Crystal & System & Theory & Remark & Result \\
\hline
O interstitial near the o-Hf$_{0.5}$Zr$_{0.5}$O$_{2}$(100)/a-SiO$_{2}$ interface & in a-SiO$_{2}$, 0.8 Å from interface 2, nearest neighbours 1 O + 1 Si (q = +2) and 1 Hf + 2 Si (q = -2) & TASK & one site in one model; not converged with the cell's size; the same calculation in HSE06 missed its lab check & (0/-2) charge transition level above the VBM of orthorhombic Hf$_{0.5}$Zr$_{0.5}$O$_{2}$ 2.15 eV \\
H interstitial near the o-Hf$_{0.5}$Zr$_{0.5}$O$_{2}$(100)/a-Al$_{2}$O$_{3}$ interface & 1.4 Å into the orthorhombic Hf0.5Zr0.5O2 from interface 1, bonded to 1 O + 1 Zr at charge +1, bonded to 2 Hf + 1 Zr at charge -2 & hybrid DFT (HSE06) & one site in one model; one charge is only metastable; this method missed its lab check & (-1/-2) charge transition level above the VBM of orthorhombic Hf$_{0.5}$Zr$_{0.5}$O$_{2}$ 5.90 eV; ε(-1/-2) below the CBM of orthorhombic Hf$_{0.5}$Zr$_{0.5}$O$_{2}$ -0.34 eV; -1/-2 CTL referenced to the VBM of amorphous Al$_{2}$O$_{3}$ 5.60 eV; trap depth below the conduction band of amorphous Al$_{2}$O$_{3}$, -1/-2 transition -0.16 eV \\